crystal; space group; case; method; result
Y2Ni2Ga3; C2/m; -; DFT (r2SCAN); "minimum first-shell coordination distance d_min of Ni 2.441 Å; longest center-to-vertex distance in the Ni coordination polyhedron 2.991 Å"
Pu2Co; P-62m, No. 189; -; rVV10; "density of electronic states g(E) within roughly 0.2 eV on either side of the Fermi level 3.363 states/eV per atom; spin polarization near the Fermi level 71.48 %; max. atomic spin moment m_s 4.767 μB"
Sc3C2Ge; P63/mmc; -; DFT-PBEsol; "cell parameter a 3.255 Å; c lattice constant 19.75 Å; density ρ 4.243 g/cm^3; mean distance to the closest neighbouring atom 2.370 Å; minimum first-shell coordination distance d_min of Ge 3.009 Å; longest center-to-vertex distance in the Ge coordination polyhedron 3.255 Å"
Cd4Te3Se; P-43m, No. 215; biaxially strained by -0.8% in the (001) plane; B3LYP; theoretical lowest direct band-gap energy E_dir 1.664 eV